First-principles data

cubic MoRu (space group Pm-3m, No. 221) / r2SCAN / volumetric mass density 10.91 g/cm3 / mean nearest-neighbor separation 2.690 Å / unit cell dimension a 3.107 Å / avg. NN distance at the Mo site (8 neighbors) 2.690 Å
monoclinic PbSn2ZnS4 (space group Cm, No. 8), under biaxial strain of +1.5% in the (100) plane / PBEsol (remark: doubtful) / average high-frequency dielectric constant 12.20 / direction-averaged n(0) 3.493
ZnTiTeO6 (space group P312) / HSE06 / theoretical lowest direct bandgap 3.885 eV
rhombohedral BaSrPtZn (space group R3m, No. 160) / r2SCAN / bulk resistivity × MFP, c direction 31.84 10⁻¹⁶ Ω m²
rhombohedral KBiSSe (space group R3m, No. 160) / DD-r2SCANH / theoretical VBM–CBM gap 2.26 eV
rhombohedral InGaO3 (space group R3c, No. 161), under biaxial strain of -0.75% in the (0001) plane / HSE06 / theoretical VBM–CBM gap 3.52 eV; vs observed: unstrained InGaO3 (β-Ga2O3 type, C2/m): band gap = 3.3 eV (approximate)
TiIrHgAl (space group F-43m) / rVV10 (remark: without LO-TO splitting) / maximum zone-center phonon frequency (no LO-TO splitting) 228 cm-1
orthorhombic ordered Sn0.25Si0.25Ge0.5 (space group Pmm2, No. 25), uniaxial [100] strain of -0.8% / SCAN+rVV10 / ΔE vs. the undeformed cell 0.590 meV atom⁻¹ / uniaxial normal stress (compression negative) -0.902 GPa